First-principles data

With r²SCAN, we obtain for monoclinic TmNbO4 (C2/c) a bulk over shear modulus of 2.45, a longitudinal sound speed of 5.77 km/s, a transverse sound speed of 2.97 km/s, a mean sound speed of 3.32 km/s, a Debye temperature of 434 K and a minimum lattice thermal conductivity of 1.3 W/(m K). With r²SCAN+U, we obtain for monoclinic Ce2Ta2O7Cl2 (C2/m) a bulk over shear modulus of 2.23, a longitudinal sound speed of 5.53 km/s, a transverse sound speed of 2.93 km/s, a mean sound speed of 3.27 km/s, a Debye temperature of 396 K and a minimum lattice thermal conductivity of 1.0 W/(m K). With r²SCAN+rVV10, we obtain for monoclinic PdC10N2H10I2 (C2/m) a bulk over shear modulus of 2.55, a longitudinal sound speed of 2.38 km/s, a transverse sound speed of 1.21 km/s, a mean sound speed of 1.35 km/s, a Debye temperature of 173 K and a minimum lattice thermal conductivity of 0.49 W/(m K). With r²SCAN, we obtain for orthorhombic Sr3Zn2In3 (Cmcm) (remark: metallic, and in good metals electrons carry most of the heat) a bulk over shear modulus of 1.73, a longitudinal sound speed of 3.53 km/s, a transverse sound speed of 2.01 km/s, a mean sound speed of 2.24 km/s, a Debye temperature of 217 K and a minimum lattice thermal conductivity of 0.45 W/(m K). Calculations on hexagonal YScRh (P-62m) with r²SCAN (remark: metallic, and in good metals electrons carry most of the heat) yield a bulk over shear modulus of 6.06, a longitudinal sound speed of 4.21 km/s, a transverse sound speed of 1.55 km/s, a mean sound speed of 1.76 km/s, a Debye temperature of 187 K and a minimum lattice thermal conductivity of 0.52 W/(m K). With r²SCAN, we obtain for LiCuO (I4/mmm) a bulk over shear modulus of 2.24, a longitudinal sound speed of 5.47 km/s, a transverse sound speed of 2.89 km/s, a mean sound speed of 3.23 km/s, a Debye temperature of 430 K and a minimum lattice thermal conductivity of 1.2 W/(m K). Calculations on triclinic Mg4FeO5 (P-1) with r²SCAN+U yield a bulk over shear modulus of 1.45, a longitudinal sound speed of 8.90 km/s, a transverse sound speed of 5.34 km/s, a mean sound speed of 5.90 km/s, a Debye temperature of 830 K and a minimum lattice thermal conductivity of 2.4 W/(m K). With r²SCAN, we obtain for orthorhombic La2PdZn3 (Pmm2) (remark: metallic, and in good metals electrons carry most of the heat) a bulk over shear modulus of 3.72, a longitudinal sound speed of 3.52 km/s, a transverse sound speed of 1.56 km/s, a mean sound speed of 1.77 km/s, a Debye temperature of 186 K and a minimum lattice thermal conductivity of 0.46 W/(m K). With r²SCAN, we obtain for monoclinic NiInS2 (Cc) a bulk over shear modulus of 3.83, a longitudinal sound speed of 4.45 km/s, a transverse sound speed of 1.96 km/s, a mean sound speed of 2.21 km/s, a Debye temperature of 240 K and a minimum lattice thermal conductivity of 0.62 W/(m K). Calculations on rhombohedral La8AsSe4S3 (R-3m) with r²SCAN+rVV10 (remark: metallic, and in good metals electrons carry most of the heat) yield a bulk over shear modulus of 1.90, a longitudinal sound speed of 4.67 km/s, a transverse sound speed of 2.60 km/s, a mean sound speed of 2.89 km/s, a Debye temperature of 286 K and a minimum lattice thermal conductivity of 0.61 W/(m K). Calculations on monoclinic Ca2RhAs2 (C2/m) with r²SCAN (remark: metallic, and in good metals electrons carry most of the heat) yield a bulk over shear modulus of 1.68, a longitudinal sound speed of 4.66 km/s, a transverse sound speed of 2.68 km/s, a mean sound speed of 2.98 km/s, a Debye temperature of 319 K and a minimum lattice thermal conductivity of 0.72 W/(m K). With r²SCAN, we obtain for tetragonal Y2Ni3RhSi4 (P-4m2) (remark: metallic, and in good metals electrons carry most of the heat) a bulk over shear modulus of 1.89, a longitudinal sound speed of 6.50 km/s, a transverse sound speed of 3.62 km/s, a mean sound speed of 4.03 km/s, a Debye temperature of 487 K and a minimum lattice thermal conductivity of 1.3 W/(m K).